According to transition-state theory on rev-vdW-DF2//r2SCAN+rVV10 (no better than guessing on published processes), the initial uptake of Mo(CO)6 after the inhibitor 1-hexyne (100 Pa; a full layer wherever it stays) on clean Mo(110) surface versus an a-SiO2 surface with 4.1 OH groups per nm² (precursor pressure at the surface 10 Pa) (remark: this method missed its lab check on sticking probabilities; first steps on ideal surfaces, not a film's selectivity; one patch of a glass that a learned potential made; the slab has a lower form; this approach missed its lab check on selectivity; uptake on Mo(110) may be too low) has an orders of magnitude by which uptake on Mo(110) is faster than on SiO2 at 150 °C of -62.4, an orders of magnitude by which uptake on Mo(110) is faster than on SiO2 at 250 °C of -51.1 and an orders of magnitude by which uptake on Mo(110) is faster than on SiO2 at 350 °C of -43.4.

At the transition-state theory on r2SCAN+rVV10 level, the reaction Zr(NMe2)4 → C8H23N4Zr* + H* (by C-H scission; Zr(NMe2)4 = tetrakis(dimethylamido)zirconium) on clean (110) facet of Mo (1.12 nm² surface unit cell, gas-phase pressure of 10 Pa) (remark: this method missed its lab check on sticking probabilities; crowded by its periodic images; with estimated vibrations) shows a common logarithm of the net per-site reaction rate in s⁻¹ at 150 °C, competition from other reactions ignored of 4.2, a common logarithm of the net per-site reaction rate in s⁻¹ at 250 °C, competition from other reactions ignored of 4.1, a common logarithm of the net per-site reaction rate in s⁻¹ at 350 °C, competition from other reactions ignored of 4.1 and a common logarithm of the net per-site reaction rate in s⁻¹ at 450 °C, competition from other reactions ignored of 4.1.

At the r2SCAN+rVV10 level, a free-standing (111) slab of polar orthorhombic (Pca21) ZrO2 with 5 cation layers (polarization along c, 2 OH⁻ adsorbed on the positive surface and 2 H⁺ on the negative surface per 46 Å² cell) (remark: not checked against measurements) shows a projection of the mid-slab polar displacement onto its bulk direction, normalized by the bulk magnitude of 200 %, an in-plane polar displacement of cations relative to anions at the film centre (magnitude) of 0.476 Å and a polar displacement of cations relative to anions at the film center, toward the positive surface of 0.331 Å.

At the RPBE level, Ni at the Σ9 (114)[1-10] symmetric tilt grain boundary in bcc W (one solute atom per 0.85 nm²) (remark: the same calculation in r2SCAN missed its lab check) shows a solute binding energy at the most stable site relative to a substitutional site in bulk W, negative if bound of -1.44 eV.

At the r2SCAN with semicore states level, an O atom (bonded to 3 Ga at 1.78 to 2.11 Å) in non-crystalline Ga-Zn oxide of metal composition Ga:Zn = 5:1 (pristine, quenched model 1) (remark: such values missed their lab check; a learned potential made the glass) shows an oxygen-17 quadrupolar coupling C_Q of 5.27 MHz.

At the HSE06 on r2SCAN geometries level, an O atom (bonded to 2 Ga and 1 Zn at 1.81 to 1.98 Å) in InGaZnO4 (amorphous, low density, 4.75 g/cm³) (pristine, quenched model 4) (remark: such values missed their lab check; a learned potential made the glass) shows an oxygen-17 quadrupolar coupling C_Q of 4.44 MHz.

At the r²SCAN level, an As_Si substitutional defect at the Σ5 (210)[001] symmetric tilt GB in NiSi2 (fluorite) (substitutional at a Si site 1.3 Å from the GB plane, one solute per 1.30 nm²) (remark: not checked against measurements) shows a segregation energy relative to a substitutional site in bulk NiSi2 (negative = favorable segregation) of -0.45 eV.

According to LAK + Landauer transport, the antiphase boundary on (3 1 0) with displacement vector 1/2[1 -1 1] in CsCl-type ScAl (remark: the same calculation in r2SCAN missed its lab check on pure metals' clean boundaries; without spin, though a magnetic state lies lower; may not be converged) has an area-specific resistance of 2.67 fΩ m², a 1 − T̄ (T̄ = mean electron transmission probability) of 49.9 % and a conductance per area from the Landauer formula of 0.1869 ×10¹⁵ S/m².

At the harmonic transition-state theory on r2SCAN+rVV10//rev-vdW-DF2 level, the COOH* fragmentation step giving CO* + OH* on a CoSi(100) slab with an Co/Si mixed termination (remark: the same calculation in rev-vdW-DF2 missed its lab check on barriers; the energy of spin polarization is rev-vdW-DF2's; the saddle is mainly another motion than the bond's breaking; the slab's lower magnetic state isn't used) shows a base-10 logarithm of the per-site reverse rate constant in s⁻¹ at 300 °C and unit coverages of -5.3.

According to LC-ωPBE-D3(BJ)/SMD//B3LYP-D4 with no outer waters, the aqueous equilibrium [MoO3(OH)]⁻ + C2H5NO2 ⇌ [MoO3(C2H4NO2)(H2O)]⁻ (ligand, in any protonation state: glycinate) (remark: not checked against measurements, and ωB97M-V/SMD's mean absolute error on binding constants is 8.1 log units) has a log10(Keq) at T = 25 °C of -1.8.

At the HSE level, Cl on O's site in amorphous In-Ga-Zn oxide (In:Ga:Zn = 2:1:2) (at an O site originally bonded to Zn at 1.88 Å, Ga at 2.07 Å, In at 2.16 Å, In at 2.34 Å) (remark: a learned potential made the glass; not checked against measurements; one site in one model) shows a (+/−) transition level below the conduction band of -0.58 eV.

At the LAK on r2SCAN geometries level, a Ga atom (neighbours O at 1.82, 1.83 and 1.85 Å; H at 1.68 Å; nearest metal Zn at 2.91 Å; 1.68 Å from the defect) at an O vacancy holding one H (charge +1; as H on metal; the missing O was bonded to 1 Ga and 2 Zn; nearest metals Ga at 1.7 Å, Zn at 1.9 Å, Zn at 2.9 Å, Ga at 3.4 Å and Zn at 3.4 Å) in amorphous In-Ga-Zn-O (In:Ga:Zn = 1:1:4) (remark: such values missed their lab check; a learned potential made the glass; the sign means little, as η is near 1) shows a C_Q (e²qQ/h) of ⁷¹Ga of 9.8 MHz and an EFG asymmetry parameter η of 0.93.

At the transition-state theory on HSE06-D3(BJ)//r2SCAN+rVV10 level, the reaction [C2H3O2]* + Hf(OtBu)4 → OtBu* + [C2H3O2]Hf(OtBu)3 (Hf(OtBu)4 = tetrakis(tert-butoxo)hafnium) at a full inhibitor layer of acetic acid (bound by AcOH + OH* → C2H3O2* + H2O; 3.4 per nm²), less one molecule per cell, on non-crystalline SiO2 with 4.1 surface OH groups per square nanometer (1.45 nm² surface unit cell, gas-phase pressure of 10 Pa) (remark: not checked against measurements; one patch of a glass that a learned potential made; the slab has a lower form; with estimated vibrations) shows a common logarithm of the net per-site reaction rate in s⁻¹ at 150 °C, competition from other reactions ignored of -8.2, a common logarithm of the net per-site reaction rate in s⁻¹ at 250 °C, competition from other reactions ignored of -7.9 and a common logarithm of the net per-site reaction rate in s⁻¹ at 350 °C, competition from other reactions ignored of -7.6.

According to RPBE//rev-vdW-DF2, Ru(chd)(CO)3 adsorbed on Ru(0001) precovered with 1.3 chd per nm² (1.59 nm² cell, chd: 1,3-cyclohexadiene) (remark: the same calculation in rev-vdW-DF2 missed its lab check on clean surfaces; the search may have missed a lower arrangement of the layer) has a binding energy to the surface (negative if bound) of -0.84 eV and an adsorption energy penalty vs. the clean surface (positive = weaker binding) of 0.35 eV.

According to scalar-relativistic MP2, the silicon–nickel neutral-atom pair in isolation (lowest-lying state found, central collision (b = 0), energy in the centre-of-mass frame) (remark: not checked against measurements; less sure, as one determinant describes the pair poorly) has a distance of closest approach at 100 eV of 0.872 Å.

At the rev-vdW-DF2//r2SCAN+rVV10 level, the reaction OH(surface) + HF(g) → F(surface) + H2O(g) on hydroxyl-terminated monoclinic-phase HfO2(-111) carrying 2.3 singly coordinated and 2.3 bridging OH groups per nm², after 0.8 OH groups per nm² were each replaced by one F (1.31 nm² supercell) (remark: not checked against measurements) shows an average reaction energy from zero to this coverage of -0.53 eV.

According to B2GP-PLYP-D3(BJ)//ωB97X-D3(BJ), gaseous IrH(CO) (name: carbonylhydridoiridium) (remark: not checked against measurements; includes a large, rough spin-orbit shift) has an EA_ad of 2.05 eV.

At the LAK level, an O vacancy in a stack of amorphous HfO2 sandwiched between W(110) electrodes, with an excess of 6.2 O per nm² (in a-HfO2, 4.0 Å from the outermost atomic plane of the electrode at interface 1, coordinated by 4 Hf, 8.8×10¹³ cm⁻²) (remark: one site in one model; only metastable here) shows a number of electrons the electrode gains from the defect, from Bader analysis of 0.92.

At the r²SCAN level, an O atom (bonded to 1 In and 2 Ga; 3.54 Å from the defect) at interstitial H (charge +1; as a hydroxyl; nearest metals Ga at 2.4 Å, Ga at 2.5 Å, In at 2.7 Å, Ga at 2.8 Å and Ga at 3.0 Å) in amorphous In-Ga oxide (In:Ga = 1:5) (remark: such values missed their lab check; a learned potential made the glass) shows an oxygen-17 quadrupolar coupling C_Q of -4.36 MHz and an EFG asymmetry parameter η of 0.77.

According to ωB97X-D3(BJ), gaseous SiCl2Br⁺ (singlet, cation of: bromodichlorosilyl radical) has a centre-to-ligand Si–Cl distance of 1.947 Å, a distance between the silicon and bromine atoms of 2.094 Å, a smallest angle subtended at silicon by its bromine and chlorine neighbours of 120 deg, a max. bond angle Br-Si-Cl of 121 deg and a Cl–Si–Cl valence angle of 119 deg.

At the r²SCAN level, a vacancy of O in cubic Y2O3 (Ia-3) (net spin 0 μB at charge 0 and 1 μB at charge -1) (remark: from an extrapolated curve; such values missed their lab check) shows a relaxation energy in charge state -1, from the equilibrium geometry of charge state 0 of 0.67 eV and a Huang–Rhys factor S for relaxation in charge state -1 from the geometry of charge state 0 of 16.

According to ωB97M-V//ωB97X-D3(BJ), the dissociation of AlCl2(OSiH3)⁻ into AlCl(OSiH3) and Cl⁻ in the gas phase (remark: not checked against measurements) has a dissociation energy at 0 K of 2.52 eV.

According to r2SCAN on r2SCAN+rVV10 geometries, the reaction Si-C + H2 → Si-H + H-C of one molecule with one Si-C bond in hydrogenated amorphous silicon carbonitride (a-SiCN:H, 39 at.% H, Si36N22C28H54 cell) (single typical site, bond length 1.92 Å, target Si coordination: 2 N and 2 C, leaving C coordination: 4 Si, angles to the bond at C: 98°, 106°, 108°) (remark: barely checked against measurements; the glass is a bond-switching model; other bonds change too; probably about 0.2 eV too low, to judge by coupled cluster on molecules) has an ETS (vs. free gas + empty glass) of 3.49 eV and an Ea (from the molecule's lowest state next to the bond) of 3.52 eV.

At the PBEsol ΔSCF on r2SCAN+rVV10 geometries level, a C atom (in C9H24HfN3; bonded to 3 H and C; one of 3 alike) of the adsorbed product of the step O-H* + Hf(NEtMe)4 → O-Hf(NEtMe)3* + HNEtMe on hydroxyl-terminated bixbyite In2O3(111) with 3.4 bridging OH groups per square nanometer (adsorbate coverage of 0.56 per nm²) (remark: not checked against measurements; the product may have lower forms) shows a C 1s binding energy shift relative to C bonded to 3 H and one C in gas-phase Hf(NEtMe)4 of -1.33 eV.